Simulation summary

HfCl4 adsorbed on a full inhibitor layer of 1,2-ethanedithiol (bound by ethanedithiol → C2H5S2* + ½ H2; 3.2 per nm²), less one molecule per cell, on Ru (0001), bare (in-plane cell area 1.57 nm², pressure of the gas 10 Pa) was studied in transition-state theory on rev-vdW-DF2//r²SCAN+rVV10 (remark: not checked against measurements; with estimated vibrations), where its log10 of the fractional coverage of physisorbed or chemisorbed intact molecules in equilibrium with the gas at 250 °C, not counting reactions equals 0.0.
Tricarbonyl(trimethylenemethane)ruthenium adsorbed on a full inhibitor layer of (dimethylamino)dimethyl(3,3,3-trifluoropropyl)silane (bound by SiMe2(C2H4CF3)(NMe2) + H* → SiC5H10F3* + C2H7N; 2.1 per nm²), less one molecule per cell, on a-SiO2 with a surface OH coverage of 4.1 per nm² (in-plane cell area 1.45 nm², pressure of the gas 10 Pa) was studied in transition-state theory on rev-vdW-DF2//r²SCAN+rVV10 (remark: not checked against measurements; one patch of a glass that a learned potential made; the slab has a lower form; with estimated vibrations), where its log10 of the fractional coverage of physisorbed or chemisorbed intact molecules in equilibrium with the gas at 250 °C, not counting reactions equals -8.7.